At the GGA-PBEsol level, the band of the rock of CH3 bonded to C (mixed with the skeletal bend at O bonded to two Al and C; skeletal bend at Al bonded to C and three O; the 5th highest in wavenumber of 5 such; 3 modes per cell) at the reacting site after the step O-SiMe3* + [AlMe2(OiPr)]2 → O-Al2Me3(OiPr)2* + SiMe4 (earlier: SiMe3(NMe2) binds at O-H and loses NMe2 as HNMe2) on alpha-cristobalite SiO2 (101) surface carrying 4.9 × 10¹⁴ single silanols/cm² (in-plane cell area of 1.6 nm²) (remark: such values missed their lab check in r2SCAN+rVV10; the product may have lower forms; less sure, as it couples to atoms that were held) shows an intensity-weighted band centre (harmonic) of 407 cm^-1.
According to GGA-PBEsol, the band of the rock of NH2 bonded to two Hf (3 modes per cell) at the reacting site before the step N-H* + HfCl4 → N-HfCl3* + HCl on aminated monoclinic HfO2(001), with 3.8 bridging NH2 and 3.8 bridging OH per nm² (1.1 nm² cell) (remark: such values missed their lab check in r2SCAN+rVV10) has an intensity-weighted band centre (harmonic) of 559 cm^-1.
At the r²SCAN+rVV10 level, the band of the C-C stretch of CH bonded to two C and Ru (mixed with the bend of CH bonded to two C and Ru; scissor of CH2 bonded to two C; one mode per cell) at the reacting site after the step Ru(chd)(CO)3 → Ru(chd)(CO)2* + CO (chd = 1,3-cyclohexadiene) on hydroxylated alpha-Al2O3 (0001) carrying 15.3 × 10¹⁴ bridging OH/cm² (in-plane cell area of 1.4 nm²) (remark: such values missed their lab check in r2SCAN+rVV10; the product may have lower forms) shows a ν̃_harm of 1471 cm^-1.
According to GGA-PBEsol, the band of the umbrella of CH3 bonded to Si (one mode per cell) at the reacting site after the step SiH3CH3(g) → SiH3* + CH3* (at two bonded surface atoms (bare Si and bare Si)) on Si(110) slab with H atoms on the remaining surface sites (in-plane cell area of 1.3 nm²) (remark: the product may have lower forms) has a ν̃_harm of 1190 cm^-1.
At the r²SCAN+rVV10 level, the band of the S-C stretch of CH2 bonded to C and S (one mode per cell) at the reacting site after the step EtSH → SEt* + H* (EtSH dissociates at a bond to H) on bare Mo(110) (1.1 nm² cell) (remark: such values missed their lab check in r2SCAN+rVV10; the product may have lower forms) shows a ν̃_harm of 605 cm^-1 and a harmonic frequency of the deuterated isotopologue (D replacing H) of 577 cm^-1.
At the r²SCAN+rVV10 level, the band of the bend of NH bonded to three Ga (the higher in wavenumber of 2 such; one mode per cell) at the reacting site before the step N-H* + HfCl4 → N-HfCl3* + HCl on GaN(10-10), with one NH2 on each top Ga and one H on each top N (1.0 nm² cell) shows a ν̃_harm of 1034 cm^-1 and a harmonic frequency of the deuterated isotopologue (D replacing H) of 772 cm^-1.
At the r²SCAN+rVV10 level, the band of the C-C stretch of CH3 bonded to C (mixed with the skeletal bend at SiH2 bonded to N and O; bend of OH bonded to Ga and In; the 3rd highest in wavenumber of 3 such; one mode per cell) at the reacting site before the step O-H* + O-SiH2(NHtBu)* → (O)2SiH2* + tBuNH2 (earlier: SiH2(NHtBu)2 binds at O-H and loses NHtBu as tBuNH2) on a-InGaZnO4 (6.9 OH/nm²) (in-plane cell area of 1.2 nm²) (remark: such values missed their lab check in r2SCAN+rVV10; one small patch, and a learned potential made the glass) shows a ν̃_harm of 740 cm^-1.
According to r²SCAN+rVV10, a gain peak (mostly the C-O stretch of CO bonded to W; the lower in wavenumber of 2 such) in the infrared difference spectrum (after less before, reacting groups only, field normal to the surface, 20 cm-1 line width) of the step W(CO)5* → W(CO)4* + CO* (earlier: W(CO)6 dissociates at its bond to CO) on bare Ru(0001) surface (in-plane cell area of 1.0 nm²) (remark: such values missed their lab check in r2SCAN+rVV10; the product may have lower forms) has a ν̃_harm of 2052 cm^-1.